{"formula": "N transfer from adsorbed HfNCl2 to the Hf/N-terminated HfN(100) surface to give HfCl2* and N*", "xc": "rev-vdW-DF2", "remark": "this method missed its lab check; the program warned about an electronic state", "activation energy (E_a) relative to the adsorbed reactant state [eV]": 3.09}
{"formula": "CH2NH(ads) → CH2N(ads) + H(ads) on Al-terminated θ-phase CuAl2(001)", "xc": "RPBE//rev-vdW-DF2", "activation energy (E_a) relative to the adsorbed reactant state [eV]": 1.42, "transition-state energy relative to the gas-phase reactant [eV]": -0.47}
{"formula": "AlCl2I* → AlClI* + Cl* on Al/Sc-terminated Al3Sc(111)", "xc": "RPBE//rev-vdW-DF2", "activation energy (E_a) relative to the adsorbed reactant state [eV]": 0.36, "transition-state energy relative to the gas-phase reactant [eV]": -0.83}
{"formula": "CCCC* dissociation to 2 C2* on Rh(111)", "xc": "rev-vdW-DF2", "remark": "this method missed its lab check", "activation energy (E_a) relative to the adsorbed reactant state [eV]": 1.56}
{"formula": "I abstraction from adsorbed SiI3OC(CH3)(CHC(CH3)(O)), giving SiI2OC(CH3)(CHC(CH3)(O))* + I*, on Si-terminated NiSi2(111)", "xc": "optB88-vdW//rev-vdW-DF2", "remark": "the same calculation in rev-vdW-DF2 missed its lab check; a lower, chelated state may have been missed", "activation energy (E_a) relative to the adsorbed reactant state [eV]": 0.48}
{"formula": "*Al(N(CH3)2)2F → *Al(N(CH3)2)2 + *F on RhAl(110) (Al/Rh termination)", "xc": "optB88-vdW//rev-vdW-DF2", "remark": "the same calculation in rev-vdW-DF2 missed its lab check", "activation energy (E_a) relative to the adsorbed reactant state [eV]": 1.00, "transition-state energy relative to the gas-phase reactant [eV]": -1.89}
{"formula": "reaction Cu(dmap)* → Cu(CH3N(CH3)CH2C(CH3)O)* + H* on Cu(111)", "case": "dmap: 1-dimethylamino-2-propoxide", "xc": "rev-vdW-DF2", "remark": "this method missed its lab check; the barrier may be too low, as DFT didn't follow the whole path", "activation energy (E_a) relative to the adsorbed reactant state [eV]": 1.26}
{"formula": "reaction Mo((CH3)3CN)Cl* → Mo((CH3)3CN)* + Cl* on Mo(110)", "xc": "optB88-vdW//rev-vdW-DF2", "remark": "the same calculation in rev-vdW-DF2 missed its lab check", "activation energy (E_a) relative to the adsorbed reactant state [eV]": 0.37}